Simulation summary

Calculations on the Y_{Al}-S_{N} associate in wurtzite aluminum nitride (#186) with HSE06 yield a (0/+) charge transition level above the VBM of 5.06 eV and a (0/+) charge transition level below the CBM of 0.54 eV.